DFT (PBEsol) gives Sc4AlInSi4 in P4/m a density of electronic states g(E) within roughly 0.2 eV on either side of the Fermi level of 0.355 states/eV per atom.
DFT (PBEsol) predicts that Zr₂FeAs₂ (zirconium iron arsenide) in P6₃/mmc, no. 194 has a density of electronic states g(E) within roughly 0.2 eV on either side of the Fermi level of 0.557 states/eV per atom.